First-principles data

## the reaction NH3* → NH2* + H* on Mo(110) precovered with 3.6 Br per nm², 1.12 nm² cell
RPBE//rev-vdW-DF2 results
activation barrier from the adsorbed reactant: 0.86 eV
reverse activation barrier from the separately adsorbed products: 1.49 eV
energy of the transition state less that on the clean surface, both relative to the gas: 0.06 eV

## the reaction O2* → 2 O* on Ru(10-15)
RPBE//rev-vdW-DF2 results
remark: it probably has a faster way to split
activation barrier from the adsorbed reactant: 0.00 eV
energy of the transition state relative to the gas-phase reactant: -2.23 eV

## CCCC* dissociation to 2 C2* on Rh(111)
optB88-vdW//rev-vdW-DF2 results
remark: the same calculation in rev-vdW-DF2 missed its lab check
activation barrier from the adsorbed reactant: 1.56 eV